r2SCAN predicts that migration of the O interstitial in 4H-SiC (neutral charge state) (remark: this method missed its lab check) has a migration barrier (within the (0 0 1) plane) of 2.87 eV.
r2SCAN with HSE06 band edges gives alpha-cristobalite GeO2 (remark: only lower bounds) a n type limit below conduction band of -0.41 eV.
r2SCAN with HSE06 band edges gives a vacancy on the Ag sublattice in CaAgScS3 [P21/m, #11] (remark: further charges may be stable) a transition level above valence band (0/-1) of 0.11 eV and a transition level below conduction band (0/-1) of 1.45 eV.
HSE06 gives an Y substitutional on Hf in monoclinic HfO2 [P21/c, #14] (remark: the host may rearrange around Y_Hf(+1); shallow levels aren't counted) a highest stable charge of 1 e.
r2SCAN+rVV10 gives a (1-11)-oriented BiAuCl6 surface [P-1, #2] (top layer Cl, then a half-occupied layer of Au and 3 Cl) a surface energy of 0.3 J/m2.
r2SCAN+rVV10 with HSE06 band edges gives a Nd substitutional on Sr in SrIn2Se4 [Fddd, #70] (site 8a at 0.12 0.12 0.12, in the growth that favours it most) (remark: further charges may be stable) a formation energy with Fermi level at valence band top (charge +1) of -1.24 eV and a formation energy with Fermi level at valence band top (charge -1) of 4.14 eV.
r2SCAN+rVV10 predicts that Bi3SeCl7 [P3m1, #156] has a layer step in vacuum level of 0.19 eV, a layer thickness between outermost nuclei of 3.38 Å, a layer strain when freed of 0.3 %, a layer spacing in the crystal of 6.05 Å and a shortest contact between layers of 3.65 Å.
r2SCAN gives a (001)-oriented Mg7In surface [I4/mmm, #139] (top layer 2 Mg, then 2 Mg and 2 Mg) a work function of 3.8 eV.
r2SCAN with HSE06 band edges predicts that O on N's site in InAl7N8 [Cm] (site 4b at 0.03 0.27 0.19, in equilibrium with the phases into which the crystal would decompose) (remark: further charges may be stable) has a formation energy with Fermi level at valence band top (charge +1) of -1.84 eV and a formation energy with Fermi level at valence band top (charge -1) of 6.80 eV.
HSE06 gives a native I interstitial in α-TiNI [Pmmn, #59] a transition level above valence band (+1/0) of 0.55 eV and a transition level below conduction band (+1/0) of 0.00 eV.
r2SCAN gives a self-trapped electron polaron in Ag2VO2(AsO4) [P-1, #2] a trapping energy of 0.31 eV, a level below conduction band of 0.83 eV, a distortion energy of 0.52 eV and a hopping barrier of 0.09 eV.
r2SCAN+rVV10 gives a (11-2)-oriented ThTe2I2 surface [C2/m, #12] (top layer TeI, then Th, from the bulk band edges) an ionization energy of 5.5 eV.
r2SCAN with HSE06 band edges gives Al on Sn's site in rutile SnO2 [P42/mnm] (in the growth that favours it most) (remark: further charges may be stable) a formation energy with Fermi level at valence band top (charge +2) of 2.49 eV, a formation energy with Fermi level at valence band top (charge +1) of 2.04 eV, a formation energy with Fermi level at valence band top (charge 0) of 2.04 eV and a formation energy with Fermi level at valence band top (charge -1) of 3.15 eV.
r2SCAN gives a self-trapped hole (STH) in WMoO6 [Amm2, #38] a trapping energy of 0.24 eV, a level above valence band of 1.04 eV, a distortion energy of 0.80 eV and a hopping barrier of 0.17 eV.
r2SCAN predicts that paired Cu-on-Si and Si-on-Cu antisites in Cu2SiS3 [Cmc21, #36] (charge: 0) has an energy to exchange two nearby atoms of 2.43 eV.
HSE06 predicts that a B substitutional on Ga neighboring a B substitutional on Ga in GaN has a binding energy (positive if they attract) (B_Ga(0) + B_Ga(+1) → B_Ga–B_Ga(+1)) of 0.61 eV and a binding energy (positive if they attract) (B_Ga(0) + B_Ga(0) → B_Ga–B_Ga(0)) of -0.26 eV.